Computed values

According to r2SCAN meta-GGA, Sc6CoAl3 (P21/m) has an average Bader volume of Sc of 13.4 Å^3, an average Bader volume of Co of 28.4 Å^3 and an average Bader volume of Al of 29.5 Å^3.
At the r2SCAN meta-GGA level, W2Mo3Si3 (Ibam, orthorhombic) shows an average Bader volume of W of 15.4 Å^3, an average Bader volume of Mo of 14.2 Å^3 and an average Bader volume of Si of 13.5 Å^3.
According to r2SCAN meta-GGA, Sc2PtSn2 (C2/m, monoclinic) has an average Bader volume of Sc of 12.5 Å^3, an average Bader volume of Pt of 27.6 Å^3 and an average Bader volume of Sn of 27.8 Å^3.
At the r2SCAN meta-GGA level, SrTiRh (P4/nmm, tetragonal) shows an average Bader volume of Sr of 25.7 Å^3, an average Bader volume of Ti of 12.0 Å^3 and an average Bader volume of Rh of 41.5 Å^3.
According to r2SCAN meta-GGA, La3Ag (P4/mmm) has an average Bader volume of La of 32.6 Å^3 and an average Bader volume of Ag of 31.2 Å^3.
At the r2SCAN meta-GGA level, ScZrIn2 (Cmmm, orthorhombic) shows an average Bader volume of Sc of 13.6 Å^3, an average Bader volume of Zr of 19.1 Å^3 and an average Bader volume of In of 27.9 Å^3.
At the r2SCAN meta-GGA level, Am5Ta2O12 (C2/m, monoclinic) shows an average Bader volume of Am of 18.7 Å^3, an average Bader volume of Ta of 9.1 Å^3 and an average Bader volume of O of 14.2 Å^3.
At the r2SCAN meta-GGA level, Zn3In2O6 (R3m, rhombohedral) shows an average Bader volume of Zn of 11.0 Å^3, an average Bader volume of In of 12.3 Å^3 and an average Bader volume of O of 13.7 Å^3.